trigonal K2NaTa3O9 (#164), ε_biax = -2.4% in the (0001) plane by r²SCAN -> energy relative to the unstrained cell 17.67 meV/atom, mean in-plane stress, positive in tension -9.244 GPa
rhombohedral antimony triselenide by TM (remark: doubtful: it includes the strain energy of another functional's geometry) -> formation energy -0.3 eV per atom [experiment: Sb2Se3 (Pnma): formation enthalpy = -30.5 kcal/mol (298 K, high-temperature calorimetry)]
monoclinic Mo3Si4Ge2 (#5) by r²SCAN -> volume 14 Å³ per atom
triclinic C6H6In2F2O4 (#2), under 1 GPa by r2SCAN+D3(BJ)-ATM -> mean electron effective mass 0.93 electron masses